DFT results

We ran DFT-HSE06 on Mn on Mo's site in free-standing monolayer 2H-MoTe2 (remark: may be a broken-symmetry spin state; such sites, shapes and spins missed their lab check) and found that its total spin magnetisation (q = +1) is 0.0 μB, its total spin magnetisation (q = 0) is 1 μB, its total spin magnetisation (q = -1) is 2 μB and its total spin magnetisation (q = -2) is 3 μB. We ran optB88-vdW//r2SCAN+rVV10 on the reaction [C6H4N3]* + Hf(NMe2)4 → NMe2* + [C6H4N3]Hf(NMe2)3 (Hf(NMe2)4 = tetrakis(dimethylamido)hafnium) at a full inhibitor layer of benzotriazole (bound by benzotriazole + OH* → C6H4N3* + H2O; 2.1 per nm²) on a-SiO$_2$ slab with 4.1 surface OH per nm² (cell footprint 1.45 nm²) (remark: not checked against measurements; an unconfirmed saddle; one patch of a glass that a learned potential made; the slab has a lower form) and found that its E$_{TS}$ relative to the separated reactants is -0.29 eV and its activation barrier from the adsorbed state is 0.94 eV. We ran r2SCAN+rVV10 on HfCl4 adsorbed on Cu(100), with half a layer of Cl in fourfold hollows (c(2×2)) (molecularly adsorbed at 0.99 per nm²) (remark: not checked against measurements) and found that its binding energy to the surface (negative if bound) is -0.45 eV. When the aqueous [Sn(HPO$_4$)(H$_2$O)$_3$] complex (distorted seesaw, singlet, ligand bound by 1 phosphoryl O, protonated at phosphoryl O; ligand, in any protonation state: phosphate) is calculated with B3LYP-D4/C-PCM with no outer waters, the bond length from Sn to the ligand's phosphoryl O is 2.127 Å, the shortest bond distance between tin and an aqua ligand is 2.307 angstrom and the longest Sn–water bond distance is 2.505 angstrom. We ran B2GP-PLYP-D3(BJ)//ωB97X-D3(BJ) on gaseous As(tBu)Cl2 (name: (tert-butyl)dichloroarsine) and found that its IP_vert is 9.27 eV. We ran BEEF-vdW on rescaled rev-vdW-DF2 geometries on B in place of one N atom 4.3 Å below the TiN(100) surface (remark: the same calculation in rev-vdW-DF2 missed its lab check on pure metals) and found that its substitution energy (B taken from gaseous BH3 minus 3/2 H2, N returned to gaseous NH3 minus 3/2 H2) is 0.59 eV. When SiF$_4$* on hexagonal La$_2$O$_3$(0001) hydroxylated to 10.0 OH per nm² (molecularly adsorbed at 0.83 per nm²) is calculated with r2SCAN+rVV10 (remark: one of several forms of this termination; the surface is metastable, as it has a lower form; a bond of the surface opens), the net QTAIM charge of the adsorbate is -0.11 e and the vacuum-level change caused by the adsorbate is 1.18 eV. We ran ωB97M-V on the gas-phase reaction Al(Me-amd)(CH3)2 → AlH(CH3)2 + CH3NC(CH3)NCH2 (Me-amd: N,N'-dimethylacetamidinate) (remark: this method missed its lab check on main-group barriers; the saddle lies below the separated products; a bond opens before this saddle, over an unknown barrier) and found that its activation enthalpy at 298 K (one step) is 201.1 kJ mol⁻¹ and its entropy of activation at 298 K and 1 bar for a single step is -20 J/(mol K). We ran scalar-relativistic MP2 on the isolated neutral Li–Au diatomic system (most stable electronic state found, E = 0 for the dissociated atoms) (remark: not checked against measurements) and found that its potential energy of interaction with the atoms 0.125 Å apart is 9757.4 eV, its potential energy of interaction with the atoms 0.15 Å apart is 6924.8 eV, its potential energy of interaction with the atoms 0.2 Å apart is 3827.8 eV, its potential energy of interaction with the atoms 0.25 Å apart is 2346.8 eV, its potential energy of interaction with the atoms 0.3 Å apart is 1545.8 eV and its potential energy of interaction with the atoms 0.35 Å apart is 1059.5 eV. When O at the coincidence interface of Ru(0001) with O-terminated α-quartz SiO2(0001) (one solute per 0.82 nm² of interface, lattice-matched at 13:4 surface cells with a 13.9° twist, mismatch strain of -0.9% and -0.9% taken up by SiO$_2$) is calculated with DFT-PBEsol (remark: not checked against measurements; an idealized interface, with no sites tried inside the SiO2), the segregation energy at the most stable site, relative to an interstitial site in bulk Ru (negative = favorable segregation) is -3.61 eV. When a self-supporting film (orientation (111), thickness 4 nm) of Ir (No. 225) (thickness of 18 atomic planes) is calculated with PBEsol on rescaled r2SCAN geometries (remark: not checked against measurements), the excess energy with respect to bulk at 0 K is 0.118 eV per atom and the surface excess energy based on nominal area at 0 K is 2.68 J m-2. When a full inhibitor layer of (diethylamino)trimethylsilane (bound by SiMe3(NEt2) → C4H10N* + SiC3H9*) on clean (110) facet of Mo (1.54 nm² supercell, coverage of 1.3 molecules/nm²) is calculated with rev-vdW-DF2//r2SCAN+rVV10 (remark: r2SCAN+rVV10 missed its lab check on layers' densities and losses), the reaction energy per molecule, averaged over the layer is -2.40 eV and the ΔE for re-adding the most weakly bound molecule to the layer is -2.33 eV.